Simulation summary

ScF3 in Pm-3m by DFT-HSE06 -> HSE06 birefringence at 193 nm 0.000, index of refraction at λ = 193 nm (HSE06) 1.50
Cs2NaCrCl6 in Fm-3m by DFT-HSE06 -> HSE06 birefringence at 193 nm 0.023, index of refraction at λ = 193 nm (HSE06) 1.79
GdS2 in P21/c by DFT-HSE06 -> HSE06 birefringence at 193 nm 0.154, index of refraction at λ = 193 nm (HSE06) 2.57
TiSn7O16 in Immm by DFT-HSE06 -> HSE06 birefringence at 193 nm 0.225, index of refraction at λ = 193 nm (HSE06) 2.08
GdO(NO3) in Aem2 by DFT-HSE06 -> HSE06 birefringence at 193 nm 0.477, index of refraction at λ = 193 nm (HSE06) 2.34
Sr6SnO8 in Fm-3m by DFT-HSE06 -> HSE06 birefringence at 193 nm 0.000, index of refraction at λ = 193 nm (HSE06) 2.02
LiMnVF6 in P42nm by DFT-HSE06 -> HSE06 birefringence at 193 nm 0.009, index of refraction at λ = 193 nm (HSE06) 1.63